{"compound": "tetragonal RuHfBa2O6", "space_group": "P4/mmm, tetragonal", "system": "fluorine-on-oxygen substitution (F_O) (next to 2 Ru), 8.33% F-doped", "method": "PBEsol", "remark": "not the ground state; doubtful", "degree of spin polarisation around E_F [%]": 2.56, "M_tot per cell [μB]": 3.089, "largest atomic spin magnetic moment [μB]": 1.100}
{"compound": "hexagonal close-packed Pt (11-20) surface", "system": "6.9-Å-thick slab", "method": "RPBE", "workfunction [eV]": 4.6, "observed": "Pt (fcc (A1), Fm-3m): work function 5.3 eV (thermionic)"}
{"compound": "monoclinic GaAlO3", "method": "PBEsol", "formation energy per atom [eV atom⁻¹]": -2.5}
{"compound": "monoclinic ZrHfS4", "space_group": "C2/m, monoclinic", "system": "isolated sheet, 3-layer-thick film", "method": "HSE06", "calculated bandgap energy [eV]": 1.9}
{"compound": "rhombohedral Al2CoRu", "space_group": "R-3m, rhombohedral", "system": "palladium-on-cobalt substitution (Pd_Co), on 1 of 8 sublattice sites", "method": "PBEsol", "mean density of states in a window of roughly ±0.4 eV centred on E_F [states/eV per atom]": 0.567}
{"compound": "HfZr2N3", "space_group": "Immm", "method": "SevenNet-l3i5 (machine-learned potential)", "lowest zone-center optical phonon frequency (negative if imaginary) [1/cm]": 121.0}
{"compound": "orthorhombic Ru2ThB2", "space_group": "Fddd, orthorhombic", "system": "neutral vacancy on the boron sublattice (V_B), 30 atoms per supercell, pure elements as reference", "method": "r2SCAN", "formation energy E_f [eV]": 2.5}
{"compound": "rhombohedral Al2PAs (11-20) surface", "space_group": "R3m, rhombohedral", "system": "6.0-Å-thick slab", "method": "MACE-MPA-0 (machine-learned potential)", "surface formation energy [J m⁻²]": 0.7}
{"compound": "triclinic Sn4ZrHfS8Se4", "space_group": "P1, triclinic", "system": "neutral vacancy on the selenium sublattice (V_Se) (site 2 of 4), cell size N_atoms = 36", "method": "r2SCAN", "remark": "doubtful: the moment doesn't fit the electron count, so bands are partly filled on this k-mesh", "calculated largest gap near E_F [eV]": 0.350, "calculated energy gap between occupied and unoccupied states [eV]": 0.000}
{"compound": "orthorhombic In5P3Sb2 (100) surface", "space_group": "Imm2, orthorhombic", "system": "4.3-Å-thick slab", "method": "r2SCAN", "E_vac − E_CBM [eV]": 3.6}
{"compound": "NaAgClBr", "space_group": "R3m", "method": "PBE", "volume [Å3/atom]": 24}
{"compound": "rhombohedral InScN2 (11-20) surface", "space_group": "R-3m, rhombohedral", "system": "6.5-Å-thick slab", "method": "MACE-MPA-0 (machine-learned potential)", "surface formation energy [J m⁻²]": 1.6}